| Compound | System | Theory | Remark | D(0 K) [eV] |
|---|---|---|---|---|
| gas-phase dissociation ZnEt(SMe)⁺ → ZnEt + SMe⁺ (rearranged) | - | ωB97M-V//ωB97X-D3(BJ) | not checked against measurements | 2.73 |
| gas-phase dissociation Mg(EtCp)(NH2)⁻ → Mg(EtCp) + NH2⁻ | - | ωB97M-V//ωB97X-D3(BJ) | not checked against measurements; the ion is at best metastable | 2.88 |
| the gas-phase dissociation Ti(NHMe)(NMe2)3⁺ → Ti(NHMe)(NMe2)2 + NMe2⁺ (rearranged) | - | ωB97M-V//ωB97X-D3(BJ) | not checked against measurements | 2.15 |
| gas-phase dissociation Zn(NiPr2)⁺ → Zn + NiPr2⁺ (rearranged) | - | ωB97M-V//ωB97X-D3(BJ) | not checked against measurements; a ground state's spin is unsure; the ion is at best metastable | -1.93 |
| gas-phase reaction SeCl(NiPr2)⁻ (weakly bound complex) → Se(NiPr2)⁻ + Cl | - | ωB97M-V//ωB97X-D3(BJ) | not checked against measurements | 3.03 |
| the gas-phase dissociation Pd(OH)(Me-amd)⁻ → Pd(Me-amd) + OH⁻ | Me-amd: N,N'-dimethylacetamidinato | ωB97M-V//ωB97X-D3(BJ) | not checked against measurements | 2.60 |
| gas-phase dissociation NbPhCl4⁻ → NbCl4 + Ph⁻ | - | ωB97M-V//ωB97X-D3(BJ) | not checked against measurements | 3.93 |
| the gas-phase dissociation SbCl2(NEt2)⁺ → SbCl2⁺ + NEt2 | - | ωB97M-V//ωB97X-D3(BJ) | not checked against measurements; the ion is at best metastable | 2.74 |
| gas-phase dissociation Zr(NMe2)3(SMe)⁺ → Zr(NMe2)2(SMe)⁺ + NMe2 | - | ωB97M-V//ωB97X-D3(BJ) | not checked against measurements | 2.28 |
| gas-phase dissociation Nb(SiMe3)F4⁻ → Nb(SiMe3)F3 + F⁻ | - | ωB97M-V//ωB97X-D3(BJ) | not checked against measurements | 3.83 |
| gas-phase dissociation Te(OH)(OtBu)⁻ → Te(OH)⁻ + OtBu | - | ωB97M-V//ωB97X-D3(BJ) | not checked against measurements | 1.70 |
| gas-phase dissociation CrO2(OH)(OiPr)⁺ → CrO2(OH) + OiPr⁺ (rearranged) | - | ωB97M-V//ωB97X-D3(BJ) | not checked against measurements; the double hybrid and the other functionals disagree; the ion is at best metastable | -1.45 |
| the gas-phase dissociation CuCl(NCMe)⁻ (rearranged) → Cu(NCMe)⁻ (as loosely held pieces) + Cl | NCMe: acetonitrile | ωB97M-V//ωB97X-D3(BJ) | not checked against measurements; the ion may have a lower form | 4.42 |
| gas-phase dissociation Hf(OMe)4(NMe3)⁺ (in loosely held pieces) → Hf(OMe)3(NMe3) + OCH3⁺ (rearranged) | - | ωB97M-V//ωB97X-D3(BJ) | not checked against measurements | 4.61 |
| gas-phase dissociation TaO(OH)(OtBu)2⁺ → Ta(OH)(OtBu)2 + O⁺ | - | ωB97M-V//ωB97X-D3(BJ) | not checked against measurements | 12.44 |
| the gas-phase dissociation Nb(O)H(OiPr)2⁺ (rearranged) → Nb(O)H(OiPr)⁺ (rearranged) + OiPr | - | ωB97M-V//ωB97X-D3(BJ) | not checked against measurements; a ground state's spin is unsure | 5.19 |
| the gas-phase dissociation NMe3⁺ → NMe2⁺ (rearranged) + CH3 | parent molecule: trimethylamine | ωB97M-V//ωB97X-D3(BJ) | not checked against measurements | 1.32 |
| the gas-phase dissociation Mn(NH2)(CO)3⁻ → Mn(CO)3 + NH2⁻ | - | ωB97M-V//ωB97X-D3(BJ) | not checked against measurements; unsure, as CCSD(T) disagrees; the double hybrid and the other functionals disagree | 4.04 |
| the gas-phase dissociation Ti(GeH3)(NMe2)3⁺ → Ti(GeH3)(NMe2)2 + NMe2⁺ (rearranged) | - | ωB97M-V//ωB97X-D3(BJ) | not checked against measurements | 1.87 |